Simulation summary

Calculations on an O atom (bonded to 1 In, 1 Ga and 1 Zn; 1.75 Å from the defect) at an O vacancy holding two H (charge 0; as one H on metal and a hydroxyl; the missing O was bonded to 3 In; nearest metals In at 2.0 Å, In at 2.1 Å, In at 2.3 Å, Zn at 3.0 Å and Zn at 3.2 Å) in amorphous InGaZnO4 with r2SCAN (remark: such values missed their lab check; a learned potential made the glass; it may ionize in a larger cell; includes a lasting rearrangement of the glass) yield a ¹⁷O NMR quadrupolar coupling parameter C_Q of 3.90 MHz and an electric-field-gradient (EFG) asymmetry η of 0.85. Calculations on an O atom (bonded to 1 Ga and 3 Zn; 3.29 Å from the defect) at interstitial H (charge -1; as a hydroxyl; nearest metals Zn at 2.4 Å, Zn at 2.4 Å, Zn at 2.4 Å, Ga at 2.9 Å and Zn at 2.9 Å) in gallium zinc oxide (amorphous, 1 Ga per 5 Zn) with HSE06 on r²SCAN geometries (remark: such values missed their lab check; a learned potential made the glass; metals trap two of the electrons, and in HSE06 such forms are almost never as stable as charge +1) yield a ¹⁷O NMR quadrupolar coupling parameter C_Q of -2.05 MHz.